1. amorphous InGaZnO4, O atom (bonded to 2 In and 1 Zn; 3.53 Å from the defect) at an O vacancy (charge +2; the missing O was bonded to 2 In, 1 Ga and 1 Zn; nearest metals Ga at 2.1 Å, In at 2.4 Å, Zn at 2.6 Å, In at 2.8 Å and Zn at 3.2 Å): HSE06 on r²SCAN geometries (remark: such values missed their lab check; a learned potential made the glass; includes a lasting rearrangement of the glass) C_Q(¹⁷O) 5.35 MHz